Calculated properties

amorphous In-Ga oxide (In:Ga = 1:5), O atom (neighbours Ga at 1.86 Å (which has 4 O), In at 2.12 Å (5 O), In at 2.28 Å (6 O), In at 2.56 Å (6 O); 2.75 Å from the defect) at an O vacancy (charge +1; the missing O was bonded to 2 In and 2 Ga; nearest metals Ga at 2.1 Å, In at 2.2 Å, In at 2.2 Å, Ga at 2.6 Å and Ga at 3.1 Å); LAK on r2SCAN geometries (remark: not checked against measurements; a learned potential made the glass; this form is never the stable one in HSE06); isotropic ¹⁷O hyperfine coupling: -81.6 MHz; principal ¹⁷O hyperfine value (smallest in size): -73.7 MHz; principal ¹⁷O hyperfine value (middle in size): -73.9 MHz; principal ¹⁷O hyperfine value (largest in size): -97.1 MHz
Ge, (B_Ge–H_i) defect complex, defect charge 0, lattice constants taken from experiment; r2SCAN; Bader charge of Ge (mean over 3 atoms 2.4 Å from the defect's centre, the lower in value of 2 sorts there): 0.12 e; Bader charge of Ge (one atom 2.4 Å from the defect's centre, the higher in value of 2 sorts there): 0.20 e; Bader charge of Ge (mean over 3 atoms 3.8 Å from the defect's centre): -0.01 e; Bader charge of Ge (mean over 4 atoms 3.9 Å from the defect's centre): -0.01 e; Bader charge of Ge (mean over 3 atoms 4.3 Å from the defect's centre): -0.01 e
amorphous In-Zn-O with In:Zn = 1:5, Zn atom (bonded to 4 O; 3.64 Å from the defect) at an O vacancy holding one H (charge +1; as H on metal; the missing O was bonded to 1 In and 4 Zn; nearest metals Zn at 1.8 Å, Zn at 2.2 Å, In at 2.2 Å, Zn at 2.6 Å and Zn at 2.7 Å); LAK on r2SCAN geometries (remark: such values missed their lab check; a learned potential made the glass); quadrupole coupling C_Q of ⁶⁷Zn: -16.3 MHz
2H-WS2 (space group P6_3/mmc, no. 194), In_W; HSE06 (remark: not checked against measurements); highest stable charge: 0.00 e; lowest stable charge: -2 e
HF2⁻-mediated cleavage of the Si-O bond of Si(OH)F2-OH in water, 3 extra explicit H2O, [etchant] = 1 M, associative pathway; LC-ωPBE-D3(BJ)/SMD//B3LYP-D4 (remark: this method missed its lab check); Gibbs energy of the reactant complex relative to the separated reactants (25 °C): 4.9 kJ/mol; Gibbs energy of the first transition state relative to the separated reactants (Si-F forms, 25 °C): 24.5 kJ/mol; Gibbs energy of the first intermediate relative to the separated reactants (adduct, 25 °C): -2.1 kJ/mol; Gibbs energy of the second transition state relative to the separated reactants (Si-O forms and H transfer, 25 °C): 30.9 kJ/mol; Gibbs energy of the second intermediate relative to the separated reactants (adduct, 25 °C): 18.3 kJ/mol; Gibbs energy of the third transition state relative to the separated reactants (Si-O breaks and H transfer, 25 °C): 33.4 kJ/mol
a shorted capacitor of polar (Pca21) Hf0.5Zr0.5O2 (001) between Mo(110) electrodes, 8 cation planes thick, ordered alloy, bcc Mo strained to fit the film, abrupt single-domain model, polarization counted from cubic fluorite, with Y in place of all the outermost cations and 1/2 O removed for each outermost cation at its top interface, at the bottom electrode; RPBE on r2SCAN+rVV10 geometries (remark: the same calculation in r2SCAN+rVV10 missed its lab check; includes any change in the interface's bonding); change in the electron barrier on polarization switching (pointing away from the electrode minus toward it): 0.13 eV
2H-MoS2, Te_S; r2SCAN+rVV10 with HSE06 band edges; only stable charge: 0.00 e
adsorbate-free Ru (0001) facet, C atom (in C2H5; bonded to 2 H and C, and to 3 Ru of the surface) of the adsorbed product of the step ZnEt2 → ZnEt* + Et*, adsorbed at an areal density of 0.99/nm²; r2SCAN ΔSCF on r2SCAN+rVV10 geometries (remark: its lab check passed, but had no case like this; the product may have lower forms); core-level C 1s binding energy (from the Fermi level, calibrated to one measured line): 284.36 eV
isolated slab with 8 metal-atom layers built from bulk P21/c HfO2 in the (110) orientation, H2O adsorbed on both faces, 4 per 38 Å² on each; r2SCAN+rVV10 (remark: not checked against measurements; some molecules are loosely bound and turn easily; sensitive to the arrangement of H); magnitude of the difference between its faces' vacuum levels: 0.01 eV; change in ionisation energy from the bare film (from the bulk band edge, mean of both faces): 0.49 eV
single adatom of Cu on Mo(110) with one quarter of its top-layer sites taken by Zn; transition-state theory on RPBE with r2SCAN+rVV10's prefactor (remark: not checked against measurements; the added element's arrangement is assumed); rate per path of hopping in the easiest direction (25 °C): 240000 s⁻¹; rate per path of hopping in the easiest direction (100 °C): 5.9e+06 s⁻¹; rate per path of hopping in the easiest direction (250 °C): 2.3e+08 s⁻¹; rate per path of hopping in the easiest direction (400 °C): 1.7e+09 s⁻¹
bare TiN(100) slab, HfI4 adsorbed, supercell area of 1.16 nm²; transition-state theory on rev-vdW-DF2//r2SCAN+rVV10 (remark: not checked against measurements); Arrhenius activation energy of molecular desorption (250 °C): 3.33 eV; log10 of the rate constant of molecular desorption in s⁻¹ (150 °C): -21.2; log10 of the rate constant of molecular desorption in s⁻¹ (250 °C): -13.6; log10 of the rate constant of molecular desorption in s⁻¹ (350 °C): -8.5; log10 of the rate constant of molecular desorption in s⁻¹ (450 °C): -4.8
methylated amorphous SiO2 with 2.8 Si-CH3/nm² and 1.4 OH/nm² (model of SiOCH), reaction O-H* + AlMe2(OiPr) → O-AlMe2* + iPrOH (AlMe2(OiPr) = isopropoxodimethylaluminium), 10 Pa gas pressure, 1.45 nm² cell; transition-state theory on ωB97M-V//r2SCAN+rVV10 (remark: r2SCAN+rVV10 missed its lab check on sticking probabilities; an upper limit; no saddle was found; one patch of a glass that a learned potential made; the slab may have a lower form); log10 of the reaction probability per collision (250 °C): 0.0
Zn2SnO4 (space group P4122), Ca on Sn's site; DD-RSH-CAM (remark: a charge may not be stable); zero phonon line (hole capture at charge 0): 2.40 eV; relaxation energy (hole capture at charge 0): 1.76 eV; mean phonon energy (hole capture at charge 0): 71 meV; lower bound on the Huang Rhys factor (hole capture at charge 0): 24.8; classical barrier to nonradiative capture (hole capture at charge 0): 0.06 eV
wurtzite AlN with Lu on 16.7% of the cation sites, (0001) film at +3% biaxial strain, one quasi-random Al40Lu8N48 cell; r2SCAN+rVV10 (remark: not checked against measurements); longitudinal sound speed along c at open circuit: 7.86 km/s
the gas-phase dissociative electron attachment e⁻ + TiF4 → TiF3⁻ + F; PBE0-D3(BJ)//ωB97X-D3(BJ) (remark: not checked against measurements); thermochemical threshold energy at 0 K: 4.70 eV
hexagonal Si3N4 (space group P6_3/m, no. 176), β-Si3N4 prototype, stretched along [0001] with all other strains free to relax; PBEsol; true tensile stress (at 15% tensile strain): 47.2 GPa; true tensile stress (at 17.5% tensile strain): 50.3 GPa; true tensile stress (at 20% tensile strain): 52.2 GPa; true tensile stress (at 21.3% tensile strain): 52.2 GPa; true tensile stress (at 22.5% tensile strain): 52.2 GPa; true tensile stress (at 23.2% tensile strain): 51.9 GPa
P solutes at the symmetric Σ11 (113)[1-10] tilt boundary in fcc Rh, interstitial solute, areal density 2.78 nm⁻²; PBEsol + Landauer transport (remark: the same calculation in r2SCAN missed its lab check on pure metals' clean boundaries; may not be converged); specific resistance added to the clean boundary's: 0.090 fΩ m²; specific resistance: 0.291 fΩ m²; mean electron reflection probability: 40.6 %; Landauer conductance per area: 1.394 ×10¹⁵ S/m²
cubic HfN (space group Fm-3m, no. 225), bound F–vacancy pair, with the vacancy on the N site,, F coordinated by 6 Hf, vacancy formation energy included, F referenced to F2 gas and removed N to elemental N; r2SCAN (remark: not checked against measurements); solution energy (without zero-point energy): 1.26 eV; solution energy (with zero-point energy): 1.26 eV
glassy InGaZnO4, Ga atom (bonded to 4 O at 1.83 to 1.85 Å), pristine, quenched model 2; r2SCAN with semicore states (remark: such values missed their lab check; a learned potential made the glass); quadrupole coupling C_Q of ⁷¹Ga: -13.0 MHz
otherwise clean 2×1-reconstructed Si(001) under an in-plane strain of −1.5%, reaction SiH2* → SiH* + H* (decomposition of an adsorbed fragment; the group's H moves to a surface Si atom that is bonded to its site) bridging neighbouring atoms of two dimers in one row (Si and Si), surface supercell of 2.29 nm²; transition-state theory on HSE06-D3(BJ)//r2SCAN+rVV10 (remark: r2SCAN+rVV10 missed its lab check on barriers; a spin crossing wasn't calculated; a state with two lone dangling bonds may have a lower, spin-polarized form); log10 of the rate constant of crossing the barrier in s⁻¹ (400 °C): 5.4; log10 of the rate constant of crossing the barrier in s⁻¹ (600 °C): 7.2; log10 of the rate constant of crossing the barrier in s⁻¹ (800 °C): 8.3; log10 of the rate constant of crossing the barrier in s⁻¹ (1000 °C): 9.1
F on O's site in a stack of amorphous Al2O3 between TaN(001) electrodes with 4.8 more O per nm², 8.9 Å from the electrode's outer plane at interface 1, in the amorphous Al2O3, at a site bonded to 3 Al, 8.0×10¹³ per cm²; HSE06 (remark: one site in one model; includes a wider rearrangement of the stack; a lone defect's would differ; not checked against measurements); formation energy at the electrode's Fermi level (against F2 molecules and O2 molecules): 0.30 eV
the reaction CCCHCO* → CCHCC* + O* on Cu(111); rev-vdW-DF2 (remark: this method missed its lab check); activation barrier from the adsorbed reactant: 1.92 eV
oxidative addition reaction Pt(CH3)2(CO)2 + SiH4 → PtH(SiH3)(CH3)2(CO)2 in the gas phase; r2SCAN-D4//ωB97X-D3(BJ) (remark: the same calculation in ωB97M-V missed its lab check on transition metals' reaction enthalpies); reaction enthalpy at 298 K: 26.7 kJ/mol
bare NiAl(110), Al atom (bonded to 3 Cl, and to Ni of the surface) of intact adsorbed AlCl3, coverage 1.08 per nm²; RPBE ΔSCF on r2SCAN+rVV10 geometries (remark: not checked against measurements); core-level Al 2p3/2 binding-energy shift (relative to Al bonded to 3 Cl in gaseous AlCl3, after adding the adsorbate-free surface's work function): -3.89 eV